Calculated properties

formula, symmetry, functional, remark, enthalpy of mixing ΔH_mix from the Pm-3m end members NbLi and TiLi [meV atom⁻¹]
Ti3NbLi4, Im-3m, GGA-PBEsol, doubtful: the cell and its end members may not have kept one structure, -10.75